* clean W(110) surface after addition of 28.3 F/nm², recoil ejection of F from the surface, single trajectory, topmost F bonded to 1 surface W atom and given 6.796 eV of kinetic energy along the outward normal, 0.85 nm² supercell, T = 0 K: r2SCAN molecular dynamics rise of the F (at 6.84 fs) 0.53 Å, rise of the F (at 15.42 fs) 1.06 Å, rise of the F (at 26.8 fs) 1.59 Å, rise of the F (at 38.49 fs) 2.03 Å, rise of the F (at 54.56 fs) 2.56 Å
* fluorinated α-Al2O3(0001), with 15.3 bridging F per nm², recoil ejection of F from the surface, kick 50° from the outward normal at a random open azimuth to the F atom, which has 2 F-Al bonds to the surface and is outermost, 1.37 nm² cell at 0 K, one trajectory after a recoil of 13.18 eV: r2SCAN molecular dynamics rise of the F (at 7.28 fs) 0.52 Å, rise of the F (at 15.13 fs) 1.02 Å, rise of the F (at 23.52 fs) 1.55 Å, rise of the F (at 31.73 fs) 2.02 Å, rise of the F (at 42.78 fs) 2.56 Å, rise of the F (at 53.5 fs) 3.01 Å